Computed values

PBEsol + transition-state theory with r²SCAN vibrations gives Al–vacancy pair on the Mo sublattice in cubic AlMo3 (space group Pm-3n, No. 223) (remark: the same calculation in r2SCAN missed its lab check on diffusion in compounds) a log10(D_defect / cm² s⁻¹) at 300 °C of -30.0. r²SCAN+rVV10 gives planar-constrained hexagonal h-GaN with 16.7% of the cations replaced by Y (pinned to the wurtzite polymorph's (0001) surface mesh, biaxial in-plane strain of -1%, cation disorder from a single Ga40Y8N48 SQS) (remark: not checked against measurements) a total energy difference with respect to the wurtzite-phase film of 491.2 meV per formula unit. r2SCAN predicts that a Zn atom (bonded to 4 O; 3.59 Å from the defect) at interstitial H (charge -1; as H on metal; nearest metals Zn at 1.6 Å, Ga at 1.9 Å, Zn at 2.7 Å, Zn at 3.0 Å and Zn at 3.6 Å) in amorphous InGaZnO4 (remark: such values missed their lab check; a learned potential made the glass; usually not the lowest form at this charge) has a zinc-67 quadrupolar coupling C_Q of 20.6 MHz and a η_Q of 0.63. r2SCAN gives silicon impurity at the CSL Σ5 (210)[001] symmetric tilt boundary in fcc rhodium (0.81 nm² per solute atom) (remark: not checked against measurements; the host has moments that may be an artifact) a free surface segregation energy E_seg (bulk Rh substitutional reference, most stable site on either fracture surface, exothermic negative) of -1.15 eV. r²SCAN+rVV10//rev-vdW-DF2 gives the reaction Al(Me-amd)* → Al* + Me-amd* on Al/Co-terminated CoAl(110) (Me-amd: N,N'-dimethylacetamidinate) (remark: this method puts whole depositions too far uphill; the slab's lower magnetic state isn't used) a reaction energy for separately adsorbed reactants and products of 0.56 eV. ωB97M-V without VV10//ωB97X-D3(BJ) predicts that gaseous GeH3(tBu) (name: (tert-butyl)germane) has a dipole moment μ of 0.81 D. B2GP-PLYP-D3(BJ)//ωB97X-D3(BJ) gives the gas-phase dissociative electron attachment e⁻ + SiMe3(NCO) → SiMe2(NCO)⁻ + CH3 (remark: not checked against measurements) a thermochemical reaction threshold ΔE(0 K) of 2.44 eV. RPBE+D4 gives diffusion of the Al self-interstitial along the coincidence interface of Al-terminated θ-CuAl2(001) with two sheets of graphene (commensurate 3:20 surface cells, θ = 15°, ε(graphene) = 3.5%, -0.4%) (remark: the same calculation in r2SCAN missed its lab check; an idealized interface; its dispersion energy is unsure; the defect's lowest form includes an antisite, and might come apart) an excess migration barrier over bulk for the easiest direction of -0.46 eV and a migration barrier in the easiest direction minus the bulk's, plus the segregation energy of -1.18 eV.